Calculated properties

Tersoff (force field) gives Si3Ge5 [P-43m] (+0.5% biaxial strain in the (001) plane) a lowest Γ-point phonon frequency excluding acoustic modes (imaginary reported as negative) of 168.4 cm⁻¹.

PET-OMat-S+D3(BJ) (machine-learned potential) gives TiGeC2 [P6_3mc] (+1.6% biaxial (0001) strain at constant perpendicular cell length) a lowest Γ-point phonon frequency excluding acoustic modes (imaginary reported as negative) of 79.31 cm⁻¹.

GGA-PBEsol gives WN [P6_3mc] (-3.6% biaxial (0001) strain at constant perpendicular cell length) a lowest Γ-point phonon frequency excluding acoustic modes (imaginary reported as negative) of 62.47 cm⁻¹.

EAM (force field) gives Cu3W4 [Fmm2] (remark: doubtful: it relaxed to a cell whose proportions differ from the given one's by over 8%) a lowest Γ-point phonon frequency excluding acoustic modes (imaginary reported as negative) of 14.97 cm⁻¹.